Computed values

Within r2SCAN, CaNi₄B₄ [P4₂/nmc] is found to have a net magnetic moment μ of 0.00 μB/atom.
Within r2SCAN+rVV10, RaPb2F6 [I4/mmm] is found to have a net magnetic moment μ of 0.00 μB/atom.
Na₂BeSiO₄ [Cm] was studied in r2SCAN, where its net magnetic moment μ equals 0.00 μB/atom.
CsLi₂Re₃O₁₂ [R3̄c] was studied in r2SCAN, where its net magnetic moment μ equals 0.00 μB/atom.
SiAsH [P3m1] was studied in r2SCAN+rVV10, where its net magnetic moment μ equals 0.00 μB/atom.
ZnB₂N₂ [P3̄m1] was studied in r2SCAN+rVV10, where its net magnetic moment μ equals 0.00 μB/atom.
Nb₃AsTe₃ [P6₃/m] was studied in r2SCAN, where its net magnetic moment μ equals 0.00 μB/atom.
Within PBE, ScGaAl2 [P4/mmm] is found to have a net magnetic moment μ of 0.00 μB/atom.
Within r2SCAN+rVV10, Hf₂BCl₂ [P6₃/mmc] is found to have a net magnetic moment μ of 0.00 μB/atom.
Within HSE06, Li₂TiWO₆ [R3] is found to have a net magnetic moment μ of 0.00 μB/atom.
TiCuBe₂ [Fm3̄m] was studied in r2SCAN+rVV10 (remark: the magnetic order is undecided), where its net magnetic moment μ equals 0.00 μB/atom.
Within r2SCAN+rVV10, NdOs₄B₄ [P4₂/n] (remark: 4f moments left out) is found to have a net magnetic moment μ of 0.00 μB/atom.
Within r2SCAN+rVV10, Ga2GeI2 [P3m1] is found to have a net magnetic moment μ of 0.00 μB/atom.
CaGeTe₂ [P4/mmm] was studied in r2SCAN+rVV10, where its net magnetic moment μ equals 0.00 μB/atom.
rhenium trioxide (ReO₃) [Cmcm] was studied in r2SCAN, where its net magnetic moment μ equals 0.00 μB/atom.
Within r2SCAN+rVV10, Lu₂Te₄O₁₁ [C2/c] is found to have a net magnetic moment μ of 0.00 μB/atom.